DFT results

formula; space group; system; method; remark; result
Zn4MgSSe4; Imm2; -; PET-MAD-S 1.6+D3(BJ) (machine-learned potential); -; ΔEf -1.02 eV/atom
Ga3Ta; I4/mmm; +1% biaxial strain in the (001) plane; PBE; -; "DOS near EF (about ±0.2 eV) 0.212 states/eV per atom; E(ε) − E(0) 4.070 meV per atom; mean in-plane stress (negative in compression) 2.736 GPa"
TiGeO4; Cmmm; on the lattice of SiGeO4; HSEsol; -; calculated E_gap 3.17 eV
GaInTe2; P-6m2; -; PET-OMAD-S+D3(BJ) (machine-learned potential); -; atomic volume 30.3 Å³ per atom
Rb2PbCdCl6; P4/mmm; -; HSE06; -; calculated smallest direct gap 3.130 eV
GeSi8C3; Cm; -; PBE; -; "a-axis length 9.714 Å; b 3.409 Å; unit cell dimension c 12.00 Å; ρ 2.823 g cm⁻³; mean distance to the closest neighbouring atom 1.960 Å; β (conventional cell) 99.30 deg"
Sn2CuPd; Pnnm; -; WC; -; ΔEf -0.24 eV/atom
Cr3TiO6; R3; -; LDA; doubtful: it includes the strain energy of another functional's geometry; ΔEf -2.52 eV/atom
CuAuIn; Imma; -; SCAN; -; atomic volume 17.0 Å³ per atom
Al4P2AsSb; Pmm2; -1% biaxial strain in the (010) plane; r2SCAN; -; atomic volume 22.8 Å³ per atom
ReMoTe4; P-6m2; at 3 GPa; LDA; -; "density of states at the Fermi level 0.651 states/eV per atom; spin polarisation in the vicinity of the Fermi level 12.82 %; largest single-site spin moment (m_max) 0.354 μ_B"
Ti2ZnMnO6; R3; -; MACE-MPA-0 (machine-learned potential); -; atomic volume 11.1 Å³ per atom
AlTi3B; Pm-3m; -2.4% uniaxial strain along [110]; PBE; -; "ρ 3.923 g cm⁻³; mean distance to the closest neighbouring atom 2.288 Å; minimum distance from Ti to its nearest neighbors 2.119 Å; longest Ti bond length in the first coordination shell 2.139 Å; mean transverse strain ε_trans 0.542 %"
scandium nitride (ScN); P-6m2; -; LAK; -; energy difference ΔE vs. the rock salt (B1) structure 545.5 meV per atom
Ni2NH; P-4m2; at 16 GPa; BLYP; -; Fermi-surface average of vF 1.733 10⁵ m/s
Mg6CdZnO8; P4/mmm; -2% uniaxial strain along [001]; PBEsol; -; "a-axis length 4.351 Å; unit cell dimension c 8.409 Å; ρ 4.712 g cm⁻³; mean distance to the closest neighbouring atom 2.071 Å; minimum distance from O to its nearest neighbors 1.977 Å; longest O bond length in the first coordination shell 2.227 Å"
cadmium tin arsenide (CdSnAs2); R-3m; -; PET-OMat-S (machine-learned potential); -; bulk elastic modulus 62 GPa
LuNiGa4; Cmcm; -; PBE; -; net magnetization 0.00 Bohr magnetons per atom
Hg2K2AsSb; P-6m2; -; PBE; -; atomic volume 34.5 Å³ per atom
AlCo4Ti; F-43m; -; r2SCAN; -; atomic volume 11.6 Å³ per atom
Ni2WSb; Fm-3m; -; PET-OMat-S (machine-learned potential); doubtful: the cell is unstable against strain in DFT; "single-crystal elastic constant C11 128.5 GPa; single-crystal elastic constant C12 200.0 GPa; single-crystal elastic constant C44 35.85 GPa"
Ti3NbC2Si2; Pmm2; -; r2SCAN+rVV10; doubtful: it includes the strain energy of another functional's geometry; ΔEf -0.32 eV/atom
Mo3VTe2S6; Pm; +0.8% uniaxial strain along [100]; r2SCAN+D3(BJ); -; "DOS near EF (about ±0.4 eV) 0.348 states/eV per atom; E(ε) − E(0) 0.633 meV per atom; σ (uniaxial, tension positive) 1.287 GPa"
NbTaC2; P-6m2; -; PET-OMat-S (machine-learned potential); without LO-TO splitting; maximum zone-center phonon frequency (no LO-TO splitting) 658 1/cm